First-principles data

1. K2LiAlP2 (Ibam), electrons: HSE06 + SOC thermoelectric power at 600 K and a carrier density of 1e+18 cm⁻³ -586 μV/K, thermoelectric power at 600 K and a carrier density of 1e+19 cm⁻³ -390 μV/K, thermoelectric power at 600 K and a carrier density of 1e+20 cm⁻³ -209 μV/K, thermoelectric power at 600 K and a carrier density of 1e+21 cm⁻³ -99 μV/K
2. monoclinic Ca2SnO2Se2 (#12): r²SCAN maximum polar-mode LO frequency ωLO 632 cm-1